Simulation summary

ordered Sr₀.₇₅Ca₀.₂₅ZrN₂ (C2/m, monoclinic) | r2SCAN meta-GGA | calculated band-gap energy: 0.00 eV
ordered In₀.₈Ga₀.₂P₀.₈Sb₀.₂ (Imm2, orthorhombic) | HSE06 hybrid DFT | calculated band-gap energy: 0.76 eV
La2Cu3Si (P63/mmc) | DFT (PBEsol) | calculated band-gap energy: 0.00 eV
BaCuBSe₃ (C2/m, monoclinic) | HSE06 hybrid DFT | calculated band-gap energy: 1.48 eV
Ga₂NP (Cm, monoclinic), (0 1 0) face, 3.5 Å film | HSE06 hybrid DFT | calculated band-gap energy: 3.33 eV
In2Sn7 (P-31m), (10-10) surface, 9.9 Å film | HSE06 hybrid DFT | calculated band-gap energy: 0.00 eV
Eu₂O₂S (P3̄m1, trigonal), (112̄0) face, 7.7 Å film | HSE06 hybrid DFT (remark: doubtful) | calculated band-gap energy: 1.49 eV
MgZr₃Pt₂PdAl₂ (Amm2, orthorhombic), (0 1 0) face, 18.6 Å film | HSE06 hybrid DFT | calculated band-gap energy: 0.00 eV
Mg₂RhSi (P6₃/mmc, hexagonal), (112̄0) face, 10.4 Å film | HSE06 hybrid DFT | calculated band-gap energy: 0.00 eV
Nb₂CN (P3m1, trigonal), (112̄0) face, 7.7 Å film | HSE06 hybrid DFT | calculated band-gap energy: 0.00 eV
Ba3In2Bi4 (C2/m), (010) surface, 4.9 Å film | HSE06 hybrid DFT | calculated band-gap energy: 0.26 eV
Sr2Cu2CoO2S2 (I4/mmm), (100) surface, 5.7 Å film | r2SCAN meta-GGA | calculated band-gap energy: 0.00 eV
PdNb₂S₆ (C2/m, monoclinic) | r2SCAN-L | calculated band-gap energy: 0.00 eV
Ba2TaAs3, (100) film, about 13 Å thick (on the ordered crystal's own axes), with P for the outermost As | HSE06 hybrid DFT | calculated band-gap energy: 0.00 eV
SrPb₂F₆ (Immm, orthorhombic) | HSE06 hybrid DFT | calculated band-gap energy: 5.87 eV
Cs₂ZnSnTe₄ (I4̄2m, tetragonal), (1 0 0) face, 4.5 Å film | HSE06 hybrid DFT | calculated band-gap energy: 2.30 eV